When the (100) La2Y2Ge2O surface [I4/mmm] (9.1 Å film) is calculated with r2SCAN+D3(BJ)-ATM, the electronic DOS in a window of about ±0.2 eV centered on the Fermi energy is 0.844 states/eV per atom.
When Y4HfTiIr2Si4 [I-42m] is calculated with DFT (PBEsol) (remark: doubtful), the net magnetization is 0.09 Bohr magnetons per atom.
When a neutral Pd vacancy in CoPdZn6 [P4/mmm] (32-atom cell, from the pure elements) is calculated with DFT (PBEsol), the formation energy E_f is 1.68 eV.
When InAl2GaAs2Sb2 [Cm] is calculated with r2SCAN+D3(BJ), the calculated band gap is 0.79 eV.
We ran DFT (PBEsol) on the (100) surface of Mg2CdZn2Te5 [I-4m2] (4.4 Å film) and found that its surface energy is 0.28 J/m^2.
We ran DFT (LDA) on Rh3Co7 [P-6m2] and found that its electronic DOS in a window of about ±0.4 eV centered on the Fermi energy is 1.353 states/eV per atom, its spin polarization near the Fermi level is -1.58 % and its maximum spin magnetic moment on a single atom is 1.577 μB.
We ran PET-OMat-S (machine-learned potential) on the (101) V8Au surface [I4/mmm] (11.6 Å film) and found that its surface energy is 2.42 J/m^2.
When the (001) InNiO3 surface [Pnma] (10.2 Å film) is calculated with hybrid DFT (HSE06) (remark: doubtful), the conduction band minimum below the vacuum level is 6.11 eV.
We ran DFT (r2SCAN) on S substituting for N in Ti4InGeN2 [P-6m2] (1 in 8) and found that its lattice parameter a is 3.105 Å, its unit-cell edge length c is 13.39 Å, its average nearest-neighbor distance at the 6-coordinate dopant site is 2.279 Å and its relative change in mean atomic volume is 3.310 %.
We ran optPBE-vdW on a Cu dopant on an Ag site (6-fold site) in Ag5Se4 [I4/m] (1 in 15) and found that its electronic DOS in a window of about ±0.4 eV centered on the Fermi energy is 0.479 states/eV per atom.
When a Zn dopant on a Ga site in Hf2GaC [P63/mmc] (1 in 8) is calculated with optB88-vdW, the electronic DOS in a window of about ±0.4 eV centered on the Fermi energy is 0.374 states/eV per atom.
When the (10-11) Rh4Cu surface [R-3m] (6.9 Å film) is calculated with HSE12s, the calculated band gap is 0.00 eV.
When the (110) L21 DyAg2In surface (4.9 Å film) is calculated with PBEsol+D3(BJ)+U (remark: doubtful: the cells may be in different spin or electronic states, so their differences needn't come from the stated change), the electronic DOS in a window of about ±0.2 eV centered on the Fermi energy is 0.734 states/eV per atom, the spin polarization near the Fermi level is 5.06 % and the maximum spin magnetic moment on a single atom is 5.036 μB.
We ran DFT (r2SCAN) on a neutral Ca-site vacancy in Ca3NTe [Pm-3m] (40-atom cell) and found that its electronic DOS in a window of about ±0.4 eV centered on the Fermi energy is 0.303 states/eV per atom.
We ran DFT (PBEsol) on a neutral Al-site vacancy (site 2 of 2) in ordered IrGa0.2Al0.8 [P4/mmm] (40-atom cell) and found that its electronic DOS in a window of about ±0.4 eV centered on the Fermi energy is 0.169 states/eV per atom.
We ran N12 on a neutral Zr-site vacancy in Zr4CoNi [I422] (24-atom cell, from the pure elements) (remark: doubtful: it includes the strain energy of another functional's geometry) and found that its formation energy E_f is 2.94 eV.